DFT results

An Al–H defect pair (Al(Si)–H(i)) in tetragonal hafnium silicate (I4_1/amd, #141) (charge +1, spin 1/2, about C1 symmetry, nucleus: O with 1 Si at 1.63 Å and 2 Hf at 2.11 to 2.31 Å, 2.83 Å from the atom with the most spin) was studied in DD-PBE0 on HSE06 geometries (remark: the sign means little, as η is near 1), where its quadrupole coupling eQVzz/h of ¹⁷O equals 2.95 MHz.
A F–Li defect pair (F(O)–Li(Ga)) in monoclinic gallium oxide (charge 0, spin 1/2, on the Ga site with 4 O at a mean 1.84 Å and the O site with 3 Ga at a mean 1.91 Å, about C1 symmetry, nucleus: O with 3 Ga at 1.85 to 1.99 Å, 2.54 Å from the atom with the most spin) was studied in r²SCAN on HSE06 geometries, where its quadrupole coupling eQVzz/h of ¹⁷O equals 2.90 MHz and its net spin on the atom (in its Voronoi cell) equals 0.152 electrons.
Within hybrid DFT (HSE06), a Ca–Cu defect pair (Ca(Al)–Cu(i)) in alpha-alumina (R-3c, #167) (charge +2, spin 1, about C1 symmetry, nucleus: O with 4 Al at 1.90 to 2.13 Å and 1 Cu at 1.92 Å, 1.92 Å from the atom with the most spin) (remark: the sign means little, as η is near 1) is found to have a quadrupole coupling eQVzz/h of ¹⁷O of -3.45 MHz and a field-gradient asymmetry η of 0.94.
A C–Ti defect pair (C(O)–Ti(Zr)) in monoclinic zirconia (charge -1, spin 1/2, on the O site with 4 Zr at a mean 2.21 Å, about C1 symmetry, nucleus: O with 3 Zr at 2.12 to 2.21 Å and 1 Ti at 2.32 Å, 2.57 Å from the atom with the most spin) was studied in r²SCAN on HSE06 geometries (remark: this charge is never the stable one), where its quadrupole coupling eQVzz/h of ¹⁷O equals -1.25 MHz and its net spin on the atom (in its Voronoi cell) equals 0.060 electrons.
Within DD-PBE0 on HSE06 geometries, Hg on Si's site in α-quartz SiO2 (P3221) (charge -1, spin 1/2, about C2 symmetry, nucleus: O with 1 Si at 1.58 Å and 1 Hg at 2.20 Å, 2.2 Å from the atom with the most spin, mean of 2 alike) (remark: the sign means little, as η is near 1) is found to have a quadrupole coupling eQVzz/h of ¹⁷O of -5.53 MHz.
Within r²SCAN on HSE06 geometries, a S–Sn defect pair (S(O)–Sn(Hf)) in monoclinic hafnium oxide (P2_1/c, #14) (charge -1, spin 1/2, on the O site with 3 Hf at a mean 2.08 Å, about C1 symmetry, nucleus: O with 2 Hf at 2.01 to 2.09 Å and 1 Sn at 2.04 Å, 2.04 Å from the atom with the most spin) (remark: this charge is never the stable one) is found to have a quadrupole coupling eQVzz/h of ¹⁷O of -1.93 MHz and a net spin on the atom (in its Voronoi cell) of 0.039 electrons.
Ga on Hf's site next to a vacancy of O in HfZrO4 (Pc) (polar orthorhombic phase, Hf and Zr in alternate (001) planes, charge +2, spin 1/2, on the O site with 2 Hf and 1 Zr at a mean 2.11 Å, about C1 symmetry, nucleus: O with 1 Hf at 2.07 Å, 2 Zr at 2.07 to 2.19 Å and 1 Ga at 2.37 Å, 2.71 Å from the atom with the most spin) was studied in r²SCAN on HSE06 geometries, where its quadrupole coupling eQVzz/h of ¹⁷O equals -1.75 MHz and its net spin on the atom (in its Voronoi cell) equals 0.040 electrons.
Within r²SCAN on HSE06 geometries, Al on Ge's site next to F on O's site in alpha-quartz GeO2 (P3121) (charge -1, spin 1/2, about C1 symmetry, nucleus: O with 2 Ge at 1.73 to 1.76 Å, 3.29 Å from the atom with the most spin) (remark: this charge is never the stable one) is found to have a quadrupole coupling eQVzz/h of ¹⁷O of -7.31 MHz and a net spin on the atom (in its Voronoi cell) of 0.013 electrons.